- ordered InSb0.25P0.75 [No. 215], neutral point defect Va_In, 32-atom cell: GGA-PBEsol average displacement of first-nearest-neighbor atoms away from the defect site -0.626 Å, maximum host-atom displacement 2.224 Å
- ZrPtSi2 [No. 26], neutral point defect Pt_Zr, 32-atom cell: r²SCAN average displacement of first-nearest-neighbor atoms away from the defect site -0.068 Å, maximum host-atom displacement 1.141 Å
- WAs2 [C2/m], neutral As vacancy (8-fold site), 36-atom cell: GGA-PBE average displacement of first-nearest-neighbor atoms away from the defect site 0.001 Å, maximum host-atom displacement 0.175 Å
- CV2 [P-3m1], neutral V vacancy, 27-atom cell: GGA-PBEsol average displacement of first-nearest-neighbor atoms away from the defect site 0.030 Å, maximum host-atom displacement 0.042 Å